Calculated properties

ordered RbCl₀.₅I₀.₅ in P4/mmm, (110)-oriented surface, film 11.7 angstroms in thickness / HSE06@PBE / ionization potential (IP) 5.9 eV
ordered Ga₀.₅Al₀.₅P₀.₅Sb₀.₅ in P3m1, (112̄0)-oriented surface, film 8.3 angstroms in thickness / PBE / ionization potential (IP) 5.1 eV